Q: What does PBE+D3(BJ) give for AlBN2 (space group P-6m2)?
A: The atomic volume is 12 Å³/atom.

Task: estimate the r2SCAN+rVV10 result for CdSnSe2 (space group P-6m2).
Answer: crystal density 4.760 g/cm^3, mean distance to the closest neighbouring atom 2.662 Å, a-axis length 4.203 Å, cell parameter along the c axis 17.75 Å and average first-shell bond length around the Se site 2.700 Å

Q: What does mBJ give for BaAl2HfO6 (space group P4/mmm) (under an applied pressure of 6 GPa)?
A: The computed minimum direct band gap is 3.879 eV.

Q: What does revPBE+D3(BJ) give for ordered Sn0.5Si1.5GeC (space group P3m1)?
A: The ΔH_f is 0.4 eV/atom.

Task: estimate the optB88-vdW result for K2RbBiCl6 (space group Fm-3m) (under an applied pressure of 1.5 GPa).
Answer: atomic volume 35 Å³/atom

Q: What does PET-OMat-S+D3(BJ) (machine-learned potential) give for ordered HgSe0.5Te0.5 (space group P-4m2)?
A: The atomic volume is 32 Å³/atom.

Task: estimate the GGA-PBEsol result for ordered Sn0.5Ge0.5O2 (space group I41/a) (remark: doubtful).
Answer: ε_∞ (isotropic average) 5.258 and mean long-wavelength refractive index 2.293

Task: estimate the rVV10 result for a free-standing 2D crystal of Ge2MoCrTe6 (uniaxial strain of +2% in the sheet plane, transverse to the shortest primitive vector).
Answer: net magnetization 0.6 μB per atom

Q: What does DFT-LDA give for BiMnO3 (space group Pm-3m)?
A: The net magnetization is 0.8 μB per atom.
Measurements on BiMnO3 (perovskite) find a saturation moment per atom of 0.72 μB.

Q: What does DFT-LDA give for a free-standing 2D crystal of Bi2S3 (in-plane ε_xx = ε_yy = +2%)?
A: The directional harmonic mean hole mass ⟨1/m_h*⟩⁻¹ is 0.917 m₀, the elastic strain energy is 5.695 meV atom⁻¹ and the mean in-plane 2D stress (positive = tensile) is 1.827 N/m.

Task: estimate the GGA-PBE result for tetragonal Pt2Si (under an applied pressure of 10 GPa).
Answer: near-Fermi-level density of states (DOS, window half-width ≈ 0.2 eV) 0.252 states/eV per atom, ⟨v_F⟩ 10.29 10⁵ m/s, direction-averaged Drude plasma frequency 7.241 eV, Drude ħω_p (ab-plane component) 6.059 eV, intraband plasma frequency ω_p (E ∥ c) 9.160 eV and direction-averaged ρλ 10.77 10⁻¹⁶ Ω m²

Task: estimate the GGA-PBEsol result for CsPbI3 (space group Pm-3m).
Answer: B_0 17 GPa
In the lab, CsPbI3 (orthorhombic Pnma) shows a bulk modulus of 27.7 GPa (298 K, synchrotron XRD).

Q: What does GGA-PBEsol give for Sc3RuIr2P3 (space group Amm2) (+2% biaxial strain in the (010) plane)?
A: The atomic volume is 15 Å³/atom.

Q: What does r²SCAN give for FePI (space group Pmn21)?
A: The B_0 is 88 GPa.

Task: estimate the DFT-LDA result for a free-standing 2D crystal of SnSeTe (remark: doubtful).
Answer: E_vac − E_F 5.7 eV

Q: What does GGA-PBEsol give for Cd5ZnO6 (space group Amm2)?
A: The near-Fermi-level density of states (DOS, window half-width ≈ 0.4 eV) is 0.036 states/eV per atom.